Task: estimate the r2SCAN result for an O atom (bonded to 1 In and 2 Ga; 3.91 Å from the defect) at an O vacancy (charge +2; the missing O was bonded to 2 In, 1 Ga and 1 Zn; nearest metals Ga at 2.0 Å, In at 2.1 Å, Zn at 2.2 Å, In at 2.2 Å and In at 3.4 Å) in a-InGaZnO (In:Ga:Zn = 3:2:1) (remark: such values missed their lab check; a learned potential made the glass).
Answer: ¹⁷O quadrupolar coupling constant C_Q 4.19 MHz and electric-field-gradient (EFG) asymmetry η 0.74

Task: estimate the r2SCAN+rVV10 result for acetic acid adsorbed on α-quartz SiO2(10-10) with 7.6 vicinal silanols per nm² (associative (non-dissociative) adsorption at 0.76 nm⁻²).
Answer: surface distortion energy 0.38 eV, deformation energy of the adsorbate 0.07 eV, interaction energy between the deformed adsorbate and the deformed surface -1.27 eV and non-local van der Waals contribution to the adsorption energy -0.22 eV

Task: estimate the r2SCAN-D4//ωB97X-D3(BJ) result for the reactant complex for gas-phase oxidative addition of PH3 to RhCl3 to give RhH(PH2)Cl3 (S = 0) (remark: not checked against measurements; a ground state's spin is unsure).
Answer: 298 K enthalpy referenced to the isolated reactants -188.9 kJ/mol

Q: What does G0W0@ωB97X-D3(BJ)//ωB97X-D3(BJ) give for gaseous TaMe (name: methyltantalum) (remark: not checked against measurements)?
A: The EB of occupied level 1 (numbered from the HOMO, degenerate levels grouped) is 6.5 eV, the EB of occupied level 2 (numbered from the HOMO, degenerate levels grouped) is 7.2 eV, the EB of occupied level 3 (numbered from the HOMO, degenerate levels grouped) is 7.6 eV, the EB of occupied level 4 (numbered from the HOMO, degenerate levels grouped) is 10.7 eV, the EB of occupied level 5 (numbered from the HOMO, degenerate levels grouped) is 14.1 eV and the EB of occupied level 6 (numbered from the HOMO, degenerate levels grouped) is 21.8 eV.

Q: What does r2SCAN give for phosphorus in an interstitial position in TiSi2 (Fddd) (lowest-energy site, P kicks out Si and occupies its site, P coordinated by 5 Ti and 9 Si, host Si displaced off-lattice)?
A: The shortest phosphorus-titanium distance is 2.50 Å, the shortest phosphorus-silicon distance is 2.54 Å and the off-centre distance of phosphorus from the closest ideal silicon site (vacated) is 0.03 Å.

Task: estimate the r2SCAN on r2SCAN+rVV10 geometries result for Mo-site-doped 2H-MoTe2 (P63/mmc) with an atomic ratio V/(Mo + V) of 3.12% (4.1×10²⁰ cm⁻³) (bulk layered material, ordered neutral dopants, lattice constants fixed at pristine r2SCAN+rVV10 values, SOC neglected) (remark: not checked against measurements; the sampled k-points may miss some valleys).
Answer: depth of the Fermi level below the VBM (pristine host, same hole density, compensating jellium) 0.120 eV

Task: estimate the rev-vdW-DF2 result for the TiSi(210) slab with one Pt atom substituted at the Ti site 0.8 Å below its Si/Ti-terminated surface (axis convention b < c < a) (remark: this method missed its lab check on pure metals).
Answer: substitution energy of Pt for Ti relative to bulk Pt and bulk Ti 0.65 eV and impurity segregation energy, E(this site) − E(same site type 5.1 Å deep) -1.09 eV

Q: What does r2SCAN+rVV10//rev-vdW-DF2 give for cyclo[CCH(O)CH2CH2CHCHCH2CH2]* → cyclo[CCH(O)CH2CH2CCHCH2CH2]* + H* on Rh(100) (remark: the same calculation in rev-vdW-DF2 missed its lab check)?
A: The forward activation barrier from the adsorbed reactant is 0.24 eV.